Calculated properties

At the HISS level, substitutional boron on the silicon site in the vicinity of the polar-face 4H-SiC/SiO₂ interface (in 4H-SiC, 1.5 Å from C-face SiO₂/4H-SiC(0001̄) interface 2, site coordinated by 4 C) (remark: one site in one model; the same calculation in HSE06 missed its lab check) shows a U_eff (q = 0) of 0.52 eV.